DFT results

formula; symmetry; system; theory; remark; result; measured
SiO2; Fd-3m, No. 227; +3.6% uniaxial strain along [001], other dimensions held; PBE; doubtful; harmonic average of the effective mass of holes over crystal directions 1.404 m_e; -
Ti3SnO8; C2/m, No. 12; -; LDA; -; harmonic average of the effective mass of holes over crystal directions 2.230 m_e; -
quartz-type BeF2; P3_121, No. 152; +2.25% shear strain between [11-20] and [0001]; PBEsol; doubtful; harmonic average of the effective mass of holes over crystal directions 6.166 m_e; -
HfZrO4; Pmmn, No. 59; -1% biaxial strain in the (001) plane; PBEsol; doubtful; harmonic average of the effective mass of holes over crystal directions 1.189 m_e; -
Sc3Ga2N5; C2/m, No. 12; -2.25% biaxial strain in the (001) plane, other dimensions held; WC; -; harmonic average of the effective mass of holes over crystal directions 0.477 m_e; -
Mg2CdCaTe4; Cm, No. 8; -; PBEsol; doubtful; harmonic average of the effective mass of holes over crystal directions 0.612 m_e; -
HfPtS4; P2/m, No. 10; +1.6% uniaxial strain along [001], other dimensions held; LDA; doubtful; harmonic average of the effective mass of holes over crystal directions 0.624 m_e; -
CdZnIn4O8; F-43m, No. 216; -; optB88-vdW; doubtful; harmonic average of the effective mass of holes over crystal directions 3.528 m_e; -
trigonal Se; -; +0.8% biaxial strain in the (0001) plane; PBE+D3(BJ); -; "harmonic average of the effective mass of holes over crystal directions 0.245 m_e; strain energy per atom 0.200 meV per atom; average in-plane normal stress (+ tensile, − compressive) 0.229 GPa"; unstrained Se (trigonal, P3121): hole mass 1.4 m_e (density-of-states)
tetragonal LiInO2; -; +1.5% biaxial strain in the (001) plane; r2SCAN+rVV10; doubtful; harmonic average of the effective mass of holes over crystal directions 1.133 m_e; -
CsYHgSe3; Cmcm, No. 63; +1% biaxial strain in the (001) plane; PBEsol; -; "harmonic average of the effective mass of holes over crystal directions 0.399 m_e; strain energy per atom 0.989 meV per atom; average in-plane normal stress (+ tensile, − compressive) 0.547 GPa"; -
Cu4PbP10; R3m; -; r²SCAN; -; harmonic average of the effective mass of holes over crystal directions 0.391 m_e; -
Hf3ZrO8; P-1, No. 2; P-1 order with 46% unlike pairs; PBEsol; -; "harmonic average of the effective mass of holes over crystal directions 2.608 m_e; relative energy vs. the P1 ordering with 50% heteroatomic pairs -0.016 meV per atom"; -
W2SSe3; Pmn2_1, No. 31; -0.75% biaxial strain in the (001) plane; PBE+D3(BJ); -; "harmonic average of the effective mass of holes over crystal directions 0.828 m_e; strain energy per atom 1.785 meV per atom; average in-plane normal stress (+ tensile, − compressive) -1.913 GPa"; -
Sr3ReH7; P63/mmc; -; GLLB-SC; -; harmonic average of the effective mass of holes over crystal directions 2.626 m_e; -
Mg2BVO6; R3; -; PBEsol; -; harmonic average of the effective mass of holes over crystal directions 2.524 m_e; -
CsAlSiO4; P6_3, No. 173; -; r²SCAN; doubtful; harmonic average of the effective mass of holes over crystal directions 1.716 m_e; -
elpasolite Cs2NaBiF6; Fm-3m, No. 225; -; r²SCAN; -; harmonic average of the effective mass of holes over crystal directions 5.712 m_e; -
Bi2Te2S; -; atomically thin sheet, +1% biaxial strain in its plane; PBE; -; "harmonic average of the effective mass of holes over crystal directions 0.377 m_e; strain energy per atom 1.276 meV per atom; average in-plane stress (tensile positive) 0.803 N/m"; -
ScAlO3; R32, No. 155; -; mBJ; doubtful; harmonic average of the effective mass of holes over crystal directions 1.931 m_e; -
BeZnSTe; Cm, No. 8; -0.8% biaxial strain in the (001) plane; r²SCAN; doubtful; harmonic average of the effective mass of holes over crystal directions 0.338 m_e; -
Pb2ZrSnO6; P4/mmm, No. 123; -; LDA; -; harmonic average of the effective mass of holes over crystal directions 1.624 m_e; -
ZrSiC2; Cm, No. 8; at 6 GPa; optB86b-vdW; doubtful: the gap is so narrow that the bands may be inverted; harmonic average of the effective mass of holes over crystal directions 1.585 m_e; -
ZrO2; P42/nmc; +1% uniaxial strain along [001], other dimensions held; PBE; doubtful; harmonic average of the effective mass of holes over crystal directions 1.311 m_e; -
BaAuTeF; P4/nmm, No. 129; -; PBE; -; harmonic average of the effective mass of holes over crystal directions 0.393 m_e; -
RbLaZr2O6; P4/mmm, No. 123; -; PBE; doubtful; harmonic average of the effective mass of holes over crystal directions 1.764 m_e; -
SnGe3Se4; Pm, No. 6; -; rev-vdW-DF2; -; harmonic average of the effective mass of holes over crystal directions 0.370 m_e; -
InAlO3; R3c, No. 161; -0.5% biaxial strain in the (10-10) plane; PBE; -; "harmonic average of the effective mass of holes over crystal directions 2.734 m_e; strain energy per atom 0.599 meV per atom; average in-plane normal stress (+ tensile, − compressive) -1.519 GPa"; -
TlAlPAs; Pmm2, No. 25; -; r²SCAN; -; "harmonic average of the effective mass of holes over crystal directions 0.101 m_e; GH 34.33 GPa; polycrystalline Young's modulus (Hill) 87.69 GPa; Poisson's ratio from the Hill-averaged bulk and shear moduli 0.277; polycrystalline longitudinal sound velocity 4.456 km/s"; -
NaLiNb2O6; R3, No. 146; -2.4% uniaxial strain along [0001]; r²SCAN; -; harmonic average of the effective mass of holes over crystal directions 2.821 m_e; -
Pb3Ti2SnO9; P4/mmm, No. 123; -; r²SCAN; doubtful; harmonic average of the effective mass of holes over crystal directions 0.510 m_e; -
Ge2Sc2S5; P-3m1, No. 164; -; rev-vdW-DF2; -; harmonic average of the effective mass of holes over crystal directions 0.543 m_e; -